{"compound": "Cu2Al2SeSTe2", "space_group": "C2", "system": "-1.5% uniaxial strain along [010]", "method": "DFT (LDA)", "theoretical band gap [eV]": 0.73}
{"compound": "Al2In4MgSr4Zn", "space_group": "P1, #1", "method": "PBEsol+D3(BJ)", "density of states within about 0.4 eV of the Fermi level [states/eV per atom]": 0.434}
{"compound": "Cu2CdGeTe4", "space_group": "I-42m", "system": "-1.6% uniaxial strain along [001]", "method": "r2SCAN+D3(BJ)-ATM", "volume [Å³/atom]": 28.1}
{"compound": "CsKNaSb (cesium potassium sodium antimonide)", "space_group": "P-3m1, #164", "system": "-1.5% axial strain in the [11-20] direction", "method": "PET-OMat-S (machine-learned potential)", "volume [Å³/atom]": 43.3}
{"compound": "intermetallic Ru5Ni", "space_group": "P-6m2, #187", "system": "+3.6% axial strain in the [1-100] direction", "method": "DFT-r2SCAN", "remark": "without LO-TO splitting", "top optical phonon [cm-1]": 268}
{"compound": "Sc2InGaN4 (scandium indium gallium nitride)", "space_group": "P2/m, #10", "method": "N12", "energy of formation [eV/atom]": -0.71}
{"compound": "Zn2SnSe4 (zinc tin selenide)", "space_group": "P-42m, #111", "method": "HISS+SOC", "hole mass (harmonic mean over directions) [m_e]": 0.350}
{"compound": "SnBi4S7 (tin bismuth sulfide)", "space_group": "P-3m1, #164", "system": "+2.4% [11-20] uniaxial strain, lateral dimensions fixed", "method": "r2SCAN+rVV10", "lowest optical phonon at the zone centre (negative if imaginary) [cm⁻¹]": 12.12}